Compound & Space group & Case & Method & Remark & Surface energy σ [J/m^2] \\
\hline
(101) SrMgPd surface & Pnma, #62 & - & r2SCAN meta-GGA & - & 0.64 \\
(111) Sc3Pd4In surface & Im-3m, #229 & - & r2SCAN meta-GGA & - & 1.33 \\
(001) Zr3RuO surface & Cmcm, #63 & - & DFT-LDA & - & 2.04 \\
(001) Ni7PtSi8 surface & P-1, #2 & NM calculation & r²SCAN+rVV10 & - & 2.17 \\
(01-18) HoBiTe3 surface & R3m, #160 & - & r²SCAN+rVV10 & - & 0.49 \\
(20-1) Ba3PdCd3 surface & C2/m, #12 & - & r2SCAN meta-GGA & - & 0.35 \\
(11-21) HfZr3 surface & P6/mmm, #191 & - & r2SCAN meta-GGA & - & 1.89 \\
(001) Zr2CoCuSn2 surface & I-42d, #122 & NM calculation & r2SCAN meta-GGA & may be polar & 1.88 \\
(210) Rh2InTe surface & P2_1/c, #14 & - & r2SCAN meta-GGA & - & 0.95 \\
(30-31) YNi6Ge4 surface & P-6m2, #187 & NM calculation & r2SCAN meta-GGA & - & 1.53 \\
(110) In2GeSe4 surface & C2/m, #12 & - & r²SCAN+rVV10 & - & 0.37 \\
(101) Ca16HfGe15O48 surface & P-1, #2 & - & r2SCAN meta-GGA & - & 1.33 \\
(103) Sc3As2Se surface & Immm, #71 & - & r²SCAN+rVV10 & - & 0.85 \\
(111) Ni5SiB surface & P4/mmm, #123 & - & r2SCAN meta-GGA & - & 2.36 \\
(10-11) NiAs-type scandium monotelluride surface & - & - & r2SCAN meta-GGA & - & 0.79 \\
(11-20) InMo6Se8 Chevrel phase surface & - & - & r2SCAN meta-GGA & - & 0.39 \\